DFT results

[DFT-HSE06] TaNb5As3P3 (Imm2), neutral Ta vacancy, 48-atom cell: electronic DOS in a window of about ±0.4 eV centered on the Fermi energy = 0.256 states/eV per atom
[optB88-vdW] CaMg2Cu2 (I4/mmm): electronic DOS in a window of about ±0.4 eV centered on the Fermi energy = 0.462 states/eV per atom
[DFT-r2SCAN] LaAg8Te6 (#148): electronic DOS in a window of about ±0.4 eV centered on the Fermi energy = 0.401 states/eV per atom, polycrystalline shear modulus in the Voigt-Reuss-Hill approximation = 10.56 GPa, E_VRH = 27.82 GPa, C11 = 40.00 GPa, C12 = 19.41 GPa, C13 = 16.29 GPa
[N12] Ti4Ir2Co4NiPtAl4 (I-42m) (remark: doubtful: the average over energy may be far from the value at the Fermi level itself, and can even change the other way): electronic DOS in a window of about ±0.4 eV centered on the Fermi energy = 0.661 states/eV per atom
[DFT-HSE06] Y5Pt2Ag (I4/mcm), neutral Y-on-Ag antisite, 32-atom cell: electronic DOS in a window of about ±0.4 eV centered on the Fermi energy = 0.817 states/eV per atom
[DFT-r2SCAN] 1T-TiSe2 (P-3m1), Pb substituting for Ti, 1 in 9: electronic DOS in a window of about ±0.4 eV centered on the Fermi energy = 0.298 states/eV per atom
[DFT (LDA)] PdCu2Sn2 (#187), Pt_Pd, 1 in 6: electronic DOS in a window of about ±0.4 eV centered on the Fermi energy = 0.320 states/eV per atom
[DFT-PBEsol] LaNiBi (#194), Sb_Bi, 1 in 12: electronic DOS in a window of about ±0.4 eV centered on the Fermi energy = 0.555 states/eV per atom
[DFT-PBEsol] FeCo2Ga (#225), Hf_Ga, 25% Hf: electronic DOS in a window of about ±0.4 eV centered on the Fermi energy = 0.623 states/eV per atom, spin polarization around the Fermi energy = -37.99 %, net magnetic moment of the simulation cell (spin only) = 20.25 Bohr magnetons, maximum spin magnetic moment on a single atom = 2.830 Bohr magnetons
[DFT-HSE06] ScRuGa5 (P4/mmm): electronic DOS in a window of about ±0.4 eV centered on the Fermi energy = 0.306 states/eV per atom
[DFT-HSE06] ScPd5Si (#123), Pb_Si, 1 in 4: electronic DOS in a window of about ±0.4 eV centered on the Fermi energy = 0.164 states/eV per atom
[DFT-PBEsol] NpIr2Si2 (#129), Zn_Si (5-fold site), 6.25% Zn (remark: not the ground state): electronic DOS in a window of about ±0.4 eV centered on the Fermi energy = 1.613 states/eV per atom, spin polarization around the Fermi energy = 67.25 %, net magnetic moment of the simulation cell (spin only) = 27.88 Bohr magnetons, maximum spin magnetic moment on a single atom = 3.349 Bohr magnetons